{"compound": "Sn4Se3Te", "system": "sheet, +1.5% biaxial strain in its plane", "method": "GW (G0W0 from r²SCAN)", "computed smallest direct gap [eV]": 2.252}
{"compound": "C18H12F4", "space_group": "P-1", "system": "+2% uniaxial strain along [010], other dimensions held", "method": "HSE06+D3", "computed smallest direct gap [eV]": 2.342, "E_strain [meV atom⁻¹]": -0.100, "uniaxial stress (tension positive) [GPa]": 0.408}
{"compound": "ScIn3S6", "space_group": "R-3", "system": "(10-10)-plane biaxial strain: +1%", "method": "SCAN+rVV10", "computed smallest direct gap [eV]": 1.548}
{"compound": "K2TaNbO6", "space_group": "Cm", "system": "+2% uniaxial strain along [001], other dimensions held", "method": "DD-r²SCANH", "computed smallest direct gap [eV]": 4.803}
{"compound": "Cd3Zn2S5", "space_group": "I-4m2", "method": "DFT-PBEsol", "computed smallest direct gap [eV]": 1.278}
{"compound": "Cd3MgS2Te2", "space_group": "Pmm2", "system": "-0.8% biaxial strain in the (100) plane", "method": "DD-RSH-CAM", "computed smallest direct gap [eV]": 1.853}
{"compound": "Ba2GeO4", "space_group": "I4/mmm", "method": "DFT-HSE06", "computed smallest direct gap [eV]": 4.545, "median energy of optical excitations [eV]": 10.58}
{"compound": "Tl2HCl", "space_group": "P4/mmm", "method": "DFT-HSE06", "computed smallest direct gap [eV]": 2.014, "harmonic average of the effective mass of holes over crystal directions [m₀]": 0.332}
{"compound": "MgHg2ZnTe4", "space_group": "P-4m2", "method": "DD-RSH-CAM", "computed smallest direct gap [eV]": 1.313}
{"compound": "C6H5I2N", "space_group": "P212121", "method": "HSEsol+SOC", "computed smallest direct gap [eV]": 3.737}
{"compound": "Ba2HfO4", "space_group": "I4/mmm", "system": "(110)-plane biaxial strain: +0.5%", "method": "HSE06@PBE", "computed smallest direct gap [eV]": 5.172}
{"compound": "ZrTiGe2O8", "space_group": "I-4", "system": "(001)-plane biaxial strain: +2.4%", "method": "optB88-vdW", "computed smallest direct gap [eV]": 2.456}
{"compound": "Y2NiZnO6", "space_group": "R-3", "method": "DD-RSH-CAM", "computed smallest direct gap [eV]": 3.650}
{"compound": "O3-NaScO2", "space_group": "R-3m", "method": "GW (G0W0 from PBEsol)", "computed smallest direct gap [eV]": 6.863}
{"compound": "Mg4SnSiO8", "space_group": "P3m1", "system": "+2% strain applied along the [1-100] axis", "method": "DFT (LDA)", "computed smallest direct gap [eV]": 2.943}
{"compound": "ZnSnSCl2", "space_group": "Cmcm", "system": "+1.6% strain applied along the [001] axis", "method": "rev-vdW-DF2", "computed smallest direct gap [eV]": 2.406}
{"compound": "SnBr2", "space_group": "Pnma", "method": "r²SCAN+rVV10", "computed smallest direct gap [eV]": 2.726, "observed": "band gap = 3.4 eV"}
{"compound": "ZnTiF6", "space_group": "Fm-3m", "method": "DFT-HSE06", "computed smallest direct gap [eV]": 6.747}
{"compound": "scheelite LuNbO4", "system": "under biaxial strain of +2.4% in the (001) plane, other dimensions fixed", "method": "WC", "computed smallest direct gap [eV]": 3.788}
{"compound": "CdB2O4", "space_group": "I4/m", "system": "-3.6% strain applied along the [001] axis", "method": "DD-RSH-CAM", "computed smallest direct gap [eV]": 7.038}
{"compound": "Ga2Se2Te", "space_group": "I41md", "system": "(100)-plane biaxial strain: -0.5%", "method": "DFT-HSE06", "computed smallest direct gap [eV]": 2.694, "harmonic average of the effective mass of holes over crystal directions [m₀]": 0.484, "E_strain [meV atom⁻¹]": 0.053, "average of the two in-plane principal stresses (tension taken as positive) [GPa]": -0.299}
{"compound": "Be2Cd3Se3Te2", "space_group": "R3m", "method": "DFT-HSE06", "computed smallest direct gap [eV]": 1.210}
{"compound": "cyclohexasulfur (S)", "system": "under 8 GPa pressure", "method": "DSH", "computed smallest direct gap [eV]": 2.728}
{"compound": "GaAl4P2As3", "space_group": "R3m", "system": "+5.4% shear, axes [11-20] and [0001]", "method": "AK13", "computed smallest direct gap [eV]": 2.394}